Calculated properties

According to PBEsol, orthorhombic Ni$_{3}$Sb (No. 59) has an energy of formation of -0.20 eV/atom. As measured, it has a formation enthalpy of -75.3 kJ/mol (δ).